Calculated properties

With ωB97M-V//ωB97X-D3(BJ), we obtain for gaseous Ir(Me-amd)2 (name: bis(N,N'-dimethylacetamidinato)iridium) (remark: more diffuse functions might bind the anion more) an Ir 5d character of the excess-electron orbital in the relaxed anion of 84 %, a N 2p character of the excess-electron orbital in the relaxed anion of 11 % and a √⟨r²⟩ of the excess-electron orbital at the anion's equilibrium structure of 1.5 Å.
Calculations on gaseous IrH(CO)2 (name: dicarbonylhydridoiridium) with ωB97M-V//ωB97X-D3(BJ) yield an Ir 5d character of the excess-electron orbital in the relaxed anion of 28 %, a C 2p character of the excess-electron orbital in the relaxed anion of 20 %, a C 2s character of the excess-electron orbital in the relaxed anion of 13 %, an Ir 6s character of the excess-electron orbital in the relaxed anion of 12 %, an O 2p character of the excess-electron orbital in the relaxed anion of 8 % and a proportion of the added electron's orbital lying outside the occupied shells of the free atoms at the optimized anion geometry of 15 %.
With ωB97M-V//ωB97X-D3(BJ), we obtain for gaseous IrFCl2 (name: dichlorofluoroiridium) an Ir 5d character of the excess-electron orbital in the relaxed anion of 72 %, a Cl 3p character of the excess-electron orbital in the relaxed anion of 18 %, a F 2p character of the excess-electron orbital in the relaxed anion of 7 % and a √⟨r²⟩ of the excess-electron orbital at the anion's equilibrium structure of 1.6 Å.